Calculated properties

| Compound | Symmetry | System | Theory | Remark | Smallest-magnitude principal value of the ²⁹Si hyperfine tensor [MHz] | ²⁹Si principal hyperfine coupling constant (intermediate in magnitude) [MHz] | ²⁹Si principal hyperfine coupling constant of largest magnitude [MHz] |
|---|---|---|---|---|---|---|---|
| 3C-SiC | F$\bar{4}$3m | Fe$_\text{Si}$ center, 3C polytype, charge +2, spin 1, about Td symmetry, nucleus: Si with 4 C at 1.88 to 1.89 Å, 5.34 Å from the atom with the most spin, mean of 12 alike | HSE06 | may be spin-contaminated; the isotropic part lacks core polarization | -1.11 | -1.13 | -1.50 |